F-passivated 2×1 Si(100) surface with each dimer atom capped by a single F, one impact of a neutral 50 eV Ar atom, θi = 0°, b = 1.28 Å from F at +1.5 Å and 1.26 Å from Si at 0 Å relative to the top, T_slab = 0 K, depth positive below the host's top atom and negative above | r2SCAN molecular dynamics (remark: one trajectory, not a mean) | kinetic energy of the projectile at t = 330 fs: 3.12 eV
beta-gallium oxide (space group C2/m, No. 12), Fe–H defect pair (Fe(Ga)–Hᵢ), charge 0, spin 2, on the Ga site with 6 O at a mean 2.00 Å, about C1 symmetry, nucleus: O with 1 H at 0.99 Å, 2 Ga at 1.90 to 2.07 Å and 1 Fe at 2.30 Å, 2.3 Å from the atom with the most spin | r2SCAN on HSE06 geometries | ¹⁷O quadrupole coupling constant: 5.40 MHz | Voronoi spin population of the atom: 0.027 electrons
clean, distorted cubic TaN(100) surface, N atom (in C12H30N4W; bonded to 2 C and W, and to Ta of the surface) of reacted W(NtBu)2(NMe2)2 (split into C10H24N3W (on N and Ta) and C2H6N (on Ta)), θ = 0.65 nm⁻² | r2SCAN ΔSCF on r2SCAN+rVV10 geometries (remark: its lab check passed, but had no case like this; the thin slab distorts; the surface is metastable, as it has a lower form; the slab is probably too thin, so it may be 0.4 eV off; other products may be lower) | BE(N 1s) relative to the Fermi edge with single-line experimental calibration: 398.76 eV | N 1s CLS relative to the substrate component: 0.33 eV | initial-state contribution to the N 1s core-level shift relative to the substrate peak: -0.77 eV | final-state relaxation term in BE(N 1s) − BE(substrate N 1s): 1.10 eV
a 3-atom Ta cluster on monolayer MoSe2, lowest form found, unreacted with the surface | DFT-PBEsol (remark: the same calculation in r2SCAN+rVV10 missed its lab check; rests on an intact structure that is metastable against reacting with the surface) | −E_form per atom of the adsorbed cluster, relative to isolated adatoms (positive = stable): 2.49 eV | reaction energy for cluster(N) → cluster(N−1) + isolated adatom, all adsorbed: 4.88 eV | E_f/atom, referenced to the bulk metal: 3.59 eV | per-atom atomization energy of the supported cluster, to free atoms and the bare surface: 5.34 eV
amorphous phase of In-Ga-Zn-O with 1:2:1 cation stoichiometry, Ga atom (bonded to 4 O; 3.96 Å from the defect) at an O vacancy (charge +2; the missing O was bonded to 2 Ga and 1 Zn; nearest metals Ga at 1.9 Å, Zn at 2.3 Å, Ga at 2.6 Å, Zn at 3.2 Å and Zn at 3.2 Å) | LAK on r2SCAN geometries (remark: such values missed their lab check; a learned potential made the glass) | C_Q (e²qQ/h) of ⁷¹Ga: -19.8 MHz
short-circuited Mo(110)/wurtzite Al₀.₆₇Sc₀.₃₃N(0001)/Mo(110) capacitor, 8 cation planes thick, ordered alloy with zigzag chains of the rarer cation, bcc Mo strained to fit the film, abrupt single-domain model, with 1/3 N removed for each outermost cation at its top interface, polarized toward the top interface | RPBE on r2SCAN+rVV10 geometries (remark: not checked against measurements) | ΔΦBn (top interface, vs. stoichiometric interface): -0.37 eV
amorphous phase of In-Ga-Zn-O with 5:1:3 cation stoichiometry, H atom (of a hydroxyl; nearest O at 0.980 and 2.00 Å; its O has Zn at 1.98 Å (which has 4 O), In at 2.23 Å (6 O)) at interstitial H (charge -1; as a hydroxyl; nearest metals Zn at 2.4 Å, Zn at 2.5 Å, In at 2.7 Å, In at 3.0 Å and Zn at 3.1 Å) | HSE06 on r2SCAN geometries (remark: such values missed their lab check, which had only other elements; a learned potential made the glass; it may ionize in a larger cell; metals trap two of the electrons, and in HSE06 such forms are almost never as stable as charge +1) | ²H C_Q: 0.252 MHz | asymmetry ηQ of the quadrupole coupling tensor: 0.03
monoclinic hafnium oxide (space group P2₁/c, No. 14), La–Ta defect pair (La(Hf)–Ta(Hf)), -1 charge state, S = 1/2, symmetry close to C1 | PBEsol on HSE06 geometries | total spin population on the Hf atoms: 0.15 electrons | total spin population on the La atoms: 0.01 electrons | total spin population on the O atoms: 0.30 electrons | total spin population on the Ta atoms: 0.54 electrons
intermediate IM2 in the Ge-Si bond-breaking reaction of HF₂⁻(aq) with the SiGe model cluster Ge(SiH₃)(OH)F-SiH₃, 3 further explicit waters, etchant at 1 mol/L, associative path; at this point: with the bond broken and a new group on the center | ωB97M-V/SMD//B3LYP-D4 | IAO charge on the central Ge atom: 1.41 e | intrinsic atomic orbital (IAO) charge of the departing silicon: -0.27 e
amorphous Si3N4 with 4.3 NH2 and 4.3 NH per nm², band of the antisymmetric N-H stretch of weakly hydrogen-bonded NH2 bonded to Si (one mode per cell) at the reacting site after the step N-H* + Hf(NMe2)4 → N-Hf(NMe2)3* + HNMe2, 1.2 nm² cell | DFT-PBEsol (remark: not checked against measurements; one small patch, and a learned potential made the glass; the product may have lower forms) | per-cell infrared absorption intensity for light polarized normal to the surface: 1.4 km/mol
zinc-blende SiGe (space group F-43m), Nb on Si's site, an ordered alloy, in its lowest form at each charge | DFT-HSE06 (remark: not checked against measurements) | one third of the trace of the isotropic elastic dipole tensor, Tr(P)/3, in the -1 charge state with the Fermi energy at the valence-band edge (positive if the defect expands the lattice): 6.2 eV
gaseous SiMe(NH2), name: amido(methyl)silicon | G0W0@ωB97X-D3(BJ)//ωB97X-D3(BJ) | binding energy of the occupied level numbered 1 from the HOMO, degenerate sets counted once: 8.5 eV | binding energy of the occupied level numbered 2 from the HOMO, degenerate sets counted once: 10.8 eV | binding energy of the occupied level numbered 3 from the HOMO, degenerate sets counted once: 12.3 eV | binding energy of the occupied level numbered 4 from the HOMO, degenerate sets counted once: 14.2 eV | binding energy of the occupied level numbered 5 from the HOMO, degenerate sets counted once: 17.0 eV
hexagonal lanthanum oxide, La-site Sn (Sn(La)), charge -2, spin 1/2, about C1 symmetry, nucleus: La with 7 O at 2.34 to 3.05 Å, 3.67 Å from the atom with the most spin | DFT-HSE06 (remark: this charge is never the stable one) | Voronoi spin population of the atom: 0.047 electrons | spin-up minus spin-down s occupation in the atom's PAW sphere: 0.001 electrons | p-orbital spin population in the atom's PAW sphere: 0.002 electrons | Nd↑ − Nd↓ in the atom's PAW sphere: 0.012 electrons | atomic f spin population ρf (PAW sphere): 0.005 electrons
gaseous Si(OH)(OtBu)3, name: tris(tert-butoxy)(hydroxy)silane | binary-encounter-Bethe (BEB) theory on Hartree-Fock orbitals with an ωB97M-V threshold (remark: this method missed its lab check) | peak total electron-impact ionisation cross-section: 38.8 Å²
Si–O scission (cluster: Si(CH₃)(OH)₂-OSi(OH)₃, model for: low-k OSG, etchant: aq. H₂F₃⁻), explicit solvation by 3 further H2O, 1 mol dm⁻³ etchant, by an associative mechanism | ωB97M-V/C-PCM//B3LYP-D4 (remark: this method missed its lab check; the change with temperature is unreliable) | log10(k_Eyring/s⁻¹) per bond at 80 °C with 1 mol/L etchant: 0.9
amorphous phase of In-Ga-Zn-O with 1:1:2 cation stoichiometry, O atom (neighbours Zn at 1.88 Å (which has 3 O), Zn at 1.99 Å (4 O), In at 2.25 Å (6 O), In at 2.53 Å (5 O); 2.4 Å from the defect) at an O vacancy (charge +2; the missing O was bonded to 1 Ga and 3 Zn; nearest metals Zn at 2.1 Å, Zn at 2.3 Å, Ga at 2.9 Å, Zn at 2.9 Å and Zn at 3.4 Å) | r2SCAN with half a core hole (remark: such values missed their lab check; a learned potential made the glass) | E_onset(with defect) − E_onset(without defect) for the same atom's O K-edge absorption: -0.08 eV | ΔE_centroid (O K-edge XAS, relative to the same atom without the defect): -0.28 eV
amorphous phase of In-Ga-Zn-O with 3:1:2 cation stoichiometry, O atom (neighbours Zn at 1.89 Å (which has 4 O), Zn at 1.97 Å (4 O), In at 2.35 Å (6 O), In at 2.40 Å (6 O)), sample 7, generated by quenching, no defect introduced, smeared by 1 eV, energy axis anchored to the peak position measured for ZnO | r2SCAN with half a core hole (remark: not checked against measurements; a learned potential made the glass) | peak absorption cross section at the oxygen K edge (1st peak out of 3): 0.93 Mb | X-ray absorption cross-section σ at the 2nd of 3 O K-edge peaks: 1.01 Mb | O K-edge NEXAFS cross section at the 3rd of 3 maxima: 0.44 Mb
h-boron nitride (space group P6₃/mmc, No. 194), Si–vacancy defect pair (Si(B)–V(B)), at the measured lattice, charge 0, atom: B with 2 N at 1.41 to 1.44 Å and 1 Si at 2.00 Å, 2.0 Å from the defect | HSE06 ΔSCF on r2SCAN geometries (remark: such values missed their lab check, which had only other elements) | B 1s core-level shift relative to the perfect crystal: -1.26 eV
SiC (silicon carbide) (space group P6₃mc, No. 186), C interstitial at a threading edge dislocation, 4H stacking, [0001] line with b = 1/3⟨11-20⟩, glide on (11̄00), lowest-energy reconstruction found for the core, single defect per 10.1 Å length of dislocation | DFT-r2SCAN | V_rel in bulk (charge state 0): 13.3 Å³
rhombohedral lanthanum aluminate, Cl interstitial defect (Clᵢ), chemical potentials referenced to the elemental phases | r2SCAN with HSE06 band edges (remark: a lower state may be missing; the guest may have taken a host atom's site; not checked against measurements) | energy of defect formation with the Fermi level at the gap centre: 6.48 eV | favoured charge state with the Fermi energy at the middle of the band gap: 1 e
orthorhombic antimony selenide (space group Pnma, No. 62), Ta interstitial defect (Taᵢ), under the most favourable growth conditions for the dopant, Δμ_Ta = -1.85 eV relative to the elemental phase | r2SCAN+rVV10 with HSE06 band edges (remark: a lower state may be missing; not checked against measurements) | charge-state +4 formation energy (EF at the VB maximum): -0.81 eV | charge-state +3 formation energy (EF at the VB maximum): 0.23 eV | charge-state 0 formation energy (EF at the VB maximum): 2.89 eV | charge-state -1 formation energy (EF at the VB maximum): 3.69 eV
hydroxylated MgO(111) (13.1 bridging OH/nm²), C atom (in C5H5MgO3; bonded to H and 2 C; C-C 1.36 to 1.46 Å) of the adsorbed product of the step O-Mg(C5H5)* + O3 → O-Mg(C5H5O3)* (earlier: MgCp2 binds at O-H and loses Cp as CpH), θ = 1.09 nm⁻² | r2SCAN ΔSCF on r2SCAN+rVV10 geometries (remark: its lab check passed, but had no case like this; the product may have lower forms) | C 1s BE (vs. E_vac of the adsorbate-free surface, one-point calibration to experiment): 287.81 eV
amorphous form of In₂O₃, O atom (bonded to 4 In; 3.23 Å from the defect) at interstitial H (charge +1; as a hydroxyl; nearest metals In at 2.5 Å, In at 2.6 Å, In at 2.7 Å, In at 2.8 Å and In at 3.0 Å) | LAK on r2SCAN geometries (remark: such values missed their lab check; a learned potential made the glass) | NQCC C_Q for ¹⁷O: -2.96 MHz
clean Al(111) single-crystal surface, ordered monolayer of the phosphonic acid C12H27O3P (R-PO(OH)2 → RPO3H* + ½ H2, R = dodecyl), 4.84 molecules per square nanometre, with 1 in the computational cell | rev-vdW-DF2 (remark: not checked against measurements; a thicker slab binds a little more weakly) | ΔE_rxn per molecule (vs uncoated surface + gas, negative if favourable): -3.35 eV | SAM formation energy per area vs the unfunctionalized surface and gas-phase precursor (favorable when negative): -16.2 eV/nm²